Simulation summary

formula & symmetry & method & result \\
\hline
KCo(SeO$_{4}$)$_{2}$ & C2/m & r2SCAN+U & volume 14.7 Å³ per atom \\
La$_{2}$Pd$_{6}$Cu & C2/m & r2SCAN & shear modulus 31.0 GPa; Young's modulus 85.4 GPa; Poisson ratio 0.38; density 9.65 g/cm³; hydrostatic bulk modulus 117 GPa; universal anisotropy index 0.36 \\
C$_{8}$H$_{10}$Cl$_{3}$PTi & P$\bar{1}$ & r2SCAN+rVV10 & distance to the next valence band 0.00 eV \\
PdH & Fm$\bar{3}$m & r2SCAN & permittivity at 633 nm (ε1) -6.0; permittivity at 633 nm (ε2) 10 \\
CaMnO3 & I4/mcm & r2SCAN+U & mean electron mass 0.65 electron masses \\
CsVSe$_{2}$S & P$\bar{1}$ & r2SCAN+rVV10 & energy of formation -1.12 eV per atom \\
NaSrHoBr6 & P-31c, trigonal & r2SCAN+rVV10 & mean Bader basin volume (Na) 10.1 Å³; mean Bader basin volume (Sr) 19.4 Å³; mean Bader basin volume (Ho) 15.4 Å³; mean Bader basin volume (Br) 41.7 Å³ \\
C15H18ClNO2 & P-1 & HSE06 & calculated band gap 4.44 eV \\